First-principles data

* clean (110) surface of RuAl, N atom (in C4H12N2Si; bonded to 2 C and Si, and to Al of the surface) of reacted SiH2(NMe2)2 (split into C4H12N2Si (on Al and Ru) and 2 × H (on Ru)), adsorbed at an areal density of 1.00/nm²: r2SCAN ΔSCF on r2SCAN+rVV10 geometries (remark: not checked against measurements; other products may be lower) core-level N 1s binding-energy shift (relative to N bonded to 2 C and Si in gaseous SiH2(NMe2)2, after adding the adsorbate-free surface's work function) -0.62 eV, initial-state part of the N 1s shift (relative to N bonded to 2 C and Si in gaseous SiH2(NMe2)2, after adding the adsorbate-free surface's work function) 1.88 eV, final-state (screening) part of the N 1s shift (relative to N bonded to 2 C and Si in gaseous SiH2(NMe2)2, after adding the adsorbate-free surface's work function) -2.50 eV